First-principles data

Within r²SCAN, a (1 1 0)-oriented surface of molybdenum (Mo) (Im-3m) (6.7 Å film) is found to have a surface energy σ of 3.16 J m⁻². When Mo (Im-3m) is measured, the mean surface energy is 1.96 J/m² (at melting point).